Compound  Symmetry  Case  Theory  Remark  Near-Fermi-level density of states (DOS, window half-width ≈ 0.4 eV) [states/eV per atom]  Spin polarization near EF [%]  Total magnetization of the cell [Bohr magnetons]  Highest spin moment of any atom [Bohr magnetons]
BaCoO6SrW  F-43m, No. 216  neutral strontium-on-barium antisite (Sr_Ba), periodic cell with 40 atoms  DFT (PBEsol)  not the ground state  0.336  -89.33  12  2.573